Crystal, Symmetry, Case, Theory, Result
CoCu5, P2/m, -, PBEsol, density of states within about 0.2 eV of the Fermi level 0.564 states/eV per atom; spin polarisation near the Fermi level -39.77 %; shear modulus (Hill average) 69.55 GPa; Young's modulus (Hill average) 184.7 GPa; largest spin moment on one atom 1.359 μB; Poisson's ratio (Hill average) 0.328
Mg3Y2Co2, Cmmm, +1.2% shear strain between [100] and [010], r2SCAN, density of states within about 0.2 eV of the Fermi level 0.663 states/eV per atom; energy relative to the unstrained cell 0.283 meV/atom; shear stress 0.352 GPa
V4Nb, R-3m, -, PBEsol, density of states within about 0.2 eV of the Fermi level 1.687 states/eV per atom
CdAg3, Pm-3m, -, HSE06, density of states within about 0.2 eV of the Fermi level 0.219 states/eV per atom; mean Fermi velocity 16.23 10⁵ m/s
Ti2Rh4Ni2B, I4/mmm, +2% uniaxial deformation along [110], PBEsol, "density of states within about 0.2 eV of the Fermi level 0.652 states/eV per atom; energy relative to the unstrained cell 3.777 meV/atom; uniaxial stress, positive in tension 4.851 GPa"
RhCo7, P-6m2, "(11-20) biaxial strain, ε = -2.4%", HSE06, density of states within about 0.2 eV of the Fermi level 0.285 states/eV per atom; spin polarisation near the Fermi level -32.37 %; largest spin moment on one atom 2.165 μB
Hf2Zr2C3O, R-3m, under an applied pressure of 15 GPa, HISS+SOC, density of states within about 0.2 eV of the Fermi level 0.211 states/eV per atom
MgCePt2P2, P-3m1, -, HSE06, density of states within about 0.2 eV of the Fermi level 0.215 states/eV per atom